* O3PbSn in R-3: strained cells' levels (r²SCAN, without spin-orbit coupling) electron DP constant 1.8 eV
* ordered ZnSiSb0.5As1.5 in C2: strained cells' levels (r²SCAN, without spin-orbit coupling) electron DP constant 3.2 eV
* cinnabar-type HgSe in P3221: strained cells' levels (r²SCAN, without spin-orbit coupling) electron DP constant 1.7 eV
* galena (PbS) in Fm-3m: strained cells' levels (r²SCAN, without spin-orbit coupling) electron DP constant 0.8 eV
* ordered AgIn0.5Ga0.5Te2 in I-4: strained cells' levels (r²SCAN, without spin-orbit coupling) electron DP constant 5.6 eV
* Li2Se3Si in Cmc2_1: strained cells' levels (r²SCAN, without spin-orbit coupling) electron DP constant 2.1 eV